## monoclinic CdZn3STe3 [Pm], Au atom occupying a Cd lattice site (Au_Cd), substitution level 1/4
AK13 results
theoretical widest DOS gap near the Fermi level EF: 1.980 eV
theoretical ε(lowest unoccupied) − ε(highest occupied): 0.000 eV

## orthorhombic magnesium zinc tin oxide Mg3ZnSn2O8 [Imm2], neutral missing O atom (V_O) (next to 2 Mg, 1 Sn and 1 Zn), pure-element reservoirs, 28-atom supercell
SevenNet-0+D3(BJ) (machine-learned potential) results
defect formation energy: 4.92 eV

## rhombohedral lithium calcium silver arsenide Li2CaAg2As2 [R-3m], (10-11) face, slab thickness = 3.7 Å
HISS results
remark: doubtful
theoretical Eg (direct): 0.357 eV

## tetragonal TaRu5Al4 intermetallic [P4/mmm]
r²SCAN results
DOS near EF (about ±0.4 eV): 0.508 states/eV per atom